| Compound | Space group | System | Functional | Remark | Surface energy γ [J m-2] |
|---|---|---|---|---|---|
| orthorhombic WP(1 0 0) surface | - | 11.5 Å thick | GGA-PBE | - | 2.21 |
| B2AlAsSb2(11-20) surface | #156 | 5.7 Å thick | GGA-PBEsol | - | 1.03 |
| CoS2(0 0 1) surface | #205 | 8.1 Å thick | MACE-MPA-0 (machine-learned potential) | - | 0.44 |
| M'-YTaO4(0 1 0) surface | #13 | 10.8 Å thick | GGA-PBE | doubtful: it includes the strain energy of another functional's geometry | 0.60 |
| LaMgSi(1 1 0) surface | #109 | 4.6 Å thick | PET-OMat-S (machine-learned potential) | - | 0.87 |
| TiW4(1 0 0) surface | #12 | 12.8 Å thick | GGA-PBE | doubtful: it includes the strain energy of another functional's geometry | 3.41 |
| PtNiCu2 | C2/m | (010) surface, 6.6 Å film | GGA-PBEsol | - | 2.29 |
| CoP(1 0 0) surface | #62 | 7.5 Å thick | LDA | doubtful: it includes the strain energy of another functional's geometry | 2.76 |
| PtNiSi2(0 1 0) surface | #26 | 17.3 Å thick | r²SCAN+rVV10 | doubtful: it includes the strain energy of another functional's geometry | 2.48 |
| CoNiB(0 1 0) surface | #46 | 5.0 Å thick | GGA-PBE | - | 2.68 |
| Cu3Sn | P63/mmc | (0001) surface, 4.3 Å film | r²SCAN+D3(BJ) | doubtful: it includes the strain energy of another functional's geometry | 1.42 |
| LaPd2Sb2 | P4/nmm | (100) surface, 9.3 Å film | r²SCAN | doubtful: it includes the strain energy of another functional's geometry | 0.77 |